Zr₂N₂O (I4/mmm) by PBEsol => volume per atom 18 Å³ per atom
CaLa₂Te₃(101̄0) surface (P3̄m1), film 11.7 angstroms in thickness by HSE06 => electron work function 3.2 eV
AgCo₃CuAl₃ (P4mm) by r²SCAN => computed band gap E_g 0.0 eV
Ba2Mg6Sn3 (P-62m) by r²SCAN => electronic density of states near the Fermi level (within about 0.4 eV) 0.337 states/eV per atom
Mn₅Fe₃Co₄Si₄ (P4̄3m) by PBEsol (remark: doubtful) => volume per atom 11 Å³ per atom
rhombohedral BaTiO₃ by PBEsol (remark: doubtful) => direction-averaged hole mass m_h (harmonic mean) 1.532 m_e
Sb₄SeTe₅ (Imm2) by PBEsol => ΔE_f 0.0 eV atom⁻¹
TiNi4 (I4/m) by SevenNet-l3i5 (machine-learned potential) => elastic stiffness coefficient c44 96.32 GPa, Poisson's ratio ν_H in the Hill approximation 0.357, polycrystalline P-wave velocity 5.886 km/s, polycrystalline transverse sound velocity 2.775 km/s, θ_D from elastic constants 412.0 K
NbVO₅ (Pnma), Mn atom occupying a Nb lattice site, 1 of 4 replaced by HSE06 => computed largest spacing between adjacent energy levels near the Fermi level 1.387 eV, computed energy separation between the highest filled and lowest empty states 1.097 eV, total magnetization of the cell 2 Bohr magnetons, maximum local spin moment 2.620 Bohr magnetons
HfZrAsP (P-3m1), Ti substituting for Hf, 1 in 8 by PBEsol => electronic density of states near the Fermi level (within about 0.4 eV) 0.273 states/eV per atom
Rh₆Zn₅B(001) surface (Immm), film 12.2 angstroms in thickness by HSE06 => electron work function 4.6 eV
A7 Sb, Cu on a lattice site, 1 of 32 replaced by HSE06 (remark: doubtful: this method may have relaxed the cell to another structure than the given one) => substitutional energy 0.9 eV
La3Rh7Au2 (C2/m) by HISS => electronic density of states near the Fermi level (within about 0.4 eV) 0.453 states/eV per atom
UHg₂ (P6/mmm) by LDA => magnetic moment per atom 1.0 μB/atom
W₂Co₃Ni₃(101̄0) surface (R32), film 9.7 angstroms in thickness by MACE-MPA-0 (machine-learned potential) => surface energy γ 2.7 J/m^2
VSn₂TaSe₈ (P2/m), Te atom occupying a Se lattice site (next to 1 Sn and 2 Ta), 1 of 16 replaced by r²SCAN+D3(BJ) => electronic density of states near the Fermi level (within about 0.4 eV) 0.403 states/eV per atom